Calculated properties

According to HSE06@PBE, the (010) surface of HfZrO4 [Pmmn] (3.6 Å film) has an electron affinity of 1.76 eV.